Within DFT (PBE), rhombohedral Hf$_2$CSi (R$\bar{3}$m, rhombohedral) (-1% (0001) biaxial strain) is found to have an a of 3.264 Å, a unit cell dimension c of 20.11 Å, a crystal density of 10.66 g cm⁻³, an average nearest-neighbor distance of 2.407 Å, a min. Si–1NN distance of 2.806 Å and a distance from silicon to the furthest atom in its first coordination sphere of 2.806 Å. Within r2SCAN meta-GGA, Cs2NaBiI6 (I4/mmm, No. 139) is found to have an a of 8.757 Å, a unit cell dimension c of 12.34 Å, a crystal density of 4.419 g cm⁻³ and an average nearest-neighbor distance of 3.330 Å. Experimentally, CrSb (NiAs type, P63/mmc) has a = 4.108, c = 5.44 Å. Experimentally, CrSb (hexagonal, P63/mmc) has a density of 7.11 g/cm³ (298 K). Within DFT (PBE), NiAs-type chromium antimonide (FM state) is found to have an a of 4.008 Å, a unit cell dimension c of 5.852 Å, a crystal density of 7.088 g cm⁻³ and an average nearest-neighbor distance of 2.738 Å. Within DFT (PBEsol), tetragonal ordered Sn$_{0.1}$Si$_{0.9}$ (I$\bar{4}$m2, tetragonal) (-1% axial strain in the [001] direction) is found to have an a of 3.929 Å, a unit cell dimension c of 27.47 Å, a crystal density of 2.908 g cm⁻³, an average nearest-neighbor distance of 2.380 Å, a min. Si–1NN distance of 2.358 Å and a distance from silicon to the furthest atom in its first coordination sphere of 2.531 Å. HfTi3O8 (Cm) (-1% biaxial strain in the (100) plane) was studied in DFT (PBE), where its a equals 12.61 Å, its b lattice parameter equals 3.788 Å, its unit cell dimension c equals 6.651 Å, its crystal density equals 4.899 g cm⁻³, its average nearest-neighbor distance equals 1.876 Å and its min. Hf–1NN distance equals 1.945 Å. Within DFT (PBEsol), ScTaB2 (Pmn21) is found to have an a of 3.135 Å, a b lattice parameter of 6.431 Å, a unit cell dimension c of 4.703 Å, a crystal density of 8.668 g cm⁻³, an average nearest-neighbor distance of 2.140 Å and a min. Ta–1NN distance of 2.380 Å. Within DFT (PBE), SnSi3 (P3m1) is found to have an a of 4.052 Å, a unit cell dimension c of 6.731 Å, a crystal density of 3.522 g cm⁻³ and an average nearest-neighbor distance of 2.436 Å. Within DFT (PBE), rhombohedral VAl$_5$ (R$\bar{3}$c, rhombohedral) (+1% (0001) biaxial strain) is found to have an a of 4.994 Å, a unit cell dimension c of 25.97 Å, a crystal density of 3.301 g cm⁻³, an average nearest-neighbor distance of 2.708 Å, a min. Al–1NN distance of 2.702 Å and a distance from aluminum to the furthest atom in its first coordination sphere of 3.057 Å. Within r2SCAN+rVV10, monoclinic Ge$_4$SSe$_2$Te (Pm, monoclinic) is found to have an a of 4.581 Å, a b lattice parameter of 3.844 Å, a unit cell dimension c of 11.00 Å, a crystal density of 5.212 g cm⁻³, an average nearest-neighbor distance of 2.527 Å and an angle β between the conventional lattice vectors a and c of 90.64 degrees. Within DFT (PBE), monoclinic ordered In$_{0.5}$Ga$_{1.5}$O$_3$ (Cm, monoclinic) is found to have an a of 12.55 Å, a b lattice parameter of 3.164 Å, a unit cell dimension c of 6.146 Å, a crystal density of 5.904 g cm⁻³, an average nearest-neighbor distance of 1.933 Å and an angle β between the conventional lattice vectors a and c of 104.5 degrees. Within DFT (PBEsol), hexagonal Ge$_3$Hf$_3$N$_8$ (P$\bar{6}$, hexagonal) (-1% (0001) biaxial strain) is found to have an a of 8.430 Å, a unit cell dimension c of 3.273 Å, a crystal density of 7.135 g cm⁻³, an average nearest-neighbor distance of 1.898 Å, a min. Hf–1NN distance of 2.001 Å and a distance from hafnium to the furthest atom in its first coordination sphere of 2.073 Å. Within DFT (PBE), trigonal Rb$_5$Ag$_3$ (P3m1, trigonal) is found to have an a of 4.868 Å, a unit cell dimension c of 23.11 Å, a crystal density of 2.629 g cm⁻³ and an average nearest-neighbor distance of 3.527 Å.